{"formula": "SiMeCl3 adsorbed on bare W(110)", "case": "coverage 0.88 per nm², intact", "xc": "rev-vdW-DF2", "remark": "at best metastable, as a reacted form is lower in r2SCAN+rVV10", "shortest bond from adsorbate Cl to surface W [Å]": 2.75}